DFT results

Be2Cd2STe3 (Pmm2) was studied in PET-MAD-S 1.6 (machine-learned potential), where its formation energy from the elements equals -0.5 eV per atom.

NaMgCuSe2 (P2/c) was studied in PBEsol (remark: doubtful: two programs disagree under PBEsol), where its minimum optical phonon frequency ω_min at the Γ point (imaginary modes negative) equals -26.00 1/cm.